{"compound": "4-layer MoSe2 with AbA BcB CbC AcA stacking", "system": "stacking written from the bottom layer up, anion sites capitalized", "method": "rev-vdW-DF2", "remark": "not checked against measurements", "perpendicular separation of neighbouring atomic planes across the gap between layers 1 and 2 from the bottom [Å]": 3.154, "perpendicular separation of neighbouring atomic planes across the gap between layers 2 and 3 from the bottom [Å]": 3.163, "perpendicular separation of neighbouring atomic planes across the gap between layers 3 and 4 from the bottom [Å]": 3.154}
{"compound": "WS2 (4 layers, stacking order AbA CaC BcB CbC)", "system": "stacking written from the bottom layer up, anion sites capitalized", "method": "optB86b-vdW", "remark": "not checked against measurements", "perpendicular separation of neighbouring atomic planes across the gap between layers 1 and 2 from the bottom [Å]": 3.066, "perpendicular separation of neighbouring atomic planes across the gap between layers 2 and 3 from the bottom [Å]": 3.064, "perpendicular separation of neighbouring atomic planes across the gap between layers 3 and 4 from the bottom [Å]": 3.074}
{"compound": "monolayer WSe2 sandwiched between two MoSe2 monolayers in the AbA BaB AbA configuration", "system": "stacking notation starts at the bottom, capitals mark anions, common in-plane lattice imposed on the layers", "method": "rev-vdW-DF2", "remark": "not checked against measurements", "perpendicular separation of neighbouring atomic planes across the gap between layers 1 and 2 from the bottom [Å]": 3.170, "perpendicular separation of neighbouring atomic planes across the gap between layers 2 and 3 from the bottom [Å]": 3.170}
{"compound": "a 5-layer stack of WSe2 in AbA BaB CbC BcB CbC stacking", "system": "sites lettered from the bottom, anions in capitals", "method": "LDA", "remark": "not checked against measurements", "perpendicular separation of neighbouring atomic planes across the gap between layers 1 and 2 from the bottom [Å]": 3.066, "perpendicular separation of neighbouring atomic planes across the gap between layers 2 and 3 from the bottom [Å]": 3.092, "perpendicular separation of neighbouring atomic planes across the gap between layers 3 and 4 from the bottom [Å]": 3.075, "perpendicular separation of neighbouring atomic planes across the gap between layers 4 and 5 from the bottom [Å]": 3.067}
{"compound": "3-layer MoS2 slab in the AbA-CaC-AcA stacking configuration", "system": "stacking written from the bottom layer up, anion sites capitalized", "method": "LDA", "remark": "not checked against measurements", "perpendicular separation of neighbouring atomic planes across the gap between layers 1 and 2 from the bottom [Å]": 2.895, "perpendicular separation of neighbouring atomic planes across the gap between layers 2 and 3 from the bottom [Å]": 2.929}
{"compound": "5-layer stack of BN in Ab Ca Ab Ba Ab stacking", "system": "stacking written from the bottom layer up, anion sites capitalized", "method": "LDA", "remark": "not checked against measurements", "perpendicular separation of neighbouring atomic planes across the gap between layers 1 and 2 from the bottom [Å]": 3.223, "perpendicular separation of neighbouring atomic planes across the gap between layers 2 and 3 from the bottom [Å]": 3.229, "perpendicular separation of neighbouring atomic planes across the gap between layers 3 and 4 from the bottom [Å]": 3.253, "perpendicular separation of neighbouring atomic planes across the gap between layers 4 and 5 from the bottom [Å]": 3.246}